r²SCAN+U predicts that tetragonal K₃Mn₂Cl₂F₅ (I4/mmm) has an occupation n_2p per F atom of 5.8 and a band center ε_2p − E_VBM of occupied F states of -3.93 eV.
r²SCAN+rVV10 predicts that monoclinic LiB₂N₂H₁₁ (P2₁/c) has an occupation n_2p per B atom of 2.5, a band center ε_2p − E_VBM of occupied B states of -2.66 eV, an occupation n_2p per N atom of 4.3, a band center ε_2p − E_VBM of occupied N states of -5.44 eV, an occupation n_1s per H atom of 0.8 and a band center ε_1s − E_VBM of occupied H states of -4.25 eV.
r²SCAN+U predicts that orthorhombic FeSe₄O₁₀ (Pnc2) has an occupation n_3d per Fe atom of 5.6, a band center ε_3d − E_VBM of occupied Fe states of -5.96 eV, an occupation n_4p per Se atom of 2.0, a band center ε_4p − E_VBM of occupied Se states of -5.02 eV, an occupation n_2p per O atom of 4.8 and a band center ε_2p − E_VBM of occupied O states of -2.81 eV.
r²SCAN+rVV10 gives KZnBi (P63/mmc) an occupation n_6p per Bi atom of 4.5 and a DOS-weighted average of E − E_F over occupied Bi 6p states of -1.85 eV.
r²SCAN+rVV10 predicts that tetragonal ordered Cs₀.₅Na₀.₅Br (P4/nmm) has an occupation n_5p per Cs atom of 6.0, a band center ε_5p − E_VBM of occupied Cs states of -6.58 eV, an occupation n_4p per Br atom of 5.8 and a band center ε_4p − E_VBM of occupied Br states of -0.67 eV.
r²SCAN+rVV10 gives orthorhombic C₆H₆AgClO₄ (Cmcm) an occupation n_4d per Ag atom of 9.9, a band center ε_4d − E_VBM of occupied Ag states of -1.82 eV, an occupation n_1s per H atom of 0.7, a band center ε_1s − E_VBM of occupied H states of -5.40 eV, an occupation n_2p per C atom of 2.9 and a band center ε_2p − E_VBM of occupied C states of -4.31 eV.
r²SCAN+rVV10 predicts that orthorhombic HgCd₂Se₂S (Cmc2₁) has an occupation n_3p per S atom of 5.1 and a band center ε_3p − E_VBM of occupied S states of -2.48 eV.
r2SCAN meta-GGA predicts that tetragonal Ir₂FeGa (I4/mmm) has an occupation n_4p per Ga atom of 2.5 and a DOS-weighted average of E − E_F over occupied Ga 4p states of -5.22 eV.
r2SCAN meta-GGA predicts that hexagonal Ni₂TaSn (P6₃/mmc) has an occupation n_5p per Sn atom of 3.1 and a DOS-weighted average of E − E_F over occupied Sn 5p states of -4.12 eV.
r2SCAN meta-GGA gives orthorhombic IrGaB (Cmcm) an occupation n_2p per B atom of 2.4 and a DOS-weighted average of E − E_F over occupied B 2p states of -6.30 eV.
r²SCAN+U predicts that triclinic Li₂FeTeO₆ (P1) has an occupation n_3d per Fe atom of 5.6, a band center ε_3d − E_VBM of occupied Fe states of -5.52 eV, an occupation n_5s per Te atom of 0.7, a band center ε_5s − E_VBM of occupied Te states of -9.56 eV, an occupation n_5p per Te atom of 1.2 and a band center ε_5p − E_VBM of occupied Te states of -5.42 eV.
r²SCAN+rVV10 predicts that tetragonal Ba₁₁P₁₀ (I4/mmm) has an occupation n_5p per Ba atom of 6.0, a DOS-weighted average of E − E_F over occupied Ba 5p states of -13.74 eV, an occupation n_3p per P atom of 4.5 and a DOS-weighted average of E − E_F over occupied P 3p states of -2.13 eV.
r2SCAN meta-GGA gives tetragonal La₂MgAg₄Sn₃ (P4̄m2) an occupation n_5d per La atom of 2.2, a DOS-weighted average of E − E_F over occupied La 5d states of -1.89 eV, an occupation n_4f per La atom of 0.1, a DOS-weighted average of E − E_F over occupied La 4f states of -1.37 eV, an occupation n_4d per Ag atom of 9.8 and a DOS-weighted average of E − E_F over occupied Ag 4d states of -5.20 eV.
r2SCAN meta-GGA predicts that monoclinic Y₄ZnSe₂S (P2/m) has an occupation n_3p per S atom of 4.7 and a DOS-weighted average of E − E_F over occupied S 3p states of -5.05 eV.
r2SCAN meta-GGA gives Ca2PtSi3 (P6/mmm) an occupation n_5d per Pt atom of 9.2, a DOS-weighted average of E − E_F over occupied Pt 5d states of -3.59 eV, an occupation n_3p per Si atom of 3.3 and a DOS-weighted average of E − E_F over occupied Si 3p states of -3.12 eV.
r2SCAN meta-GGA gives tetragonal Ni₂RhGe (P4/mmm) an occupation n_4p per Ge atom of 2.9 and a DOS-weighted average of E − E_F over occupied Ge 4p states of -4.75 eV.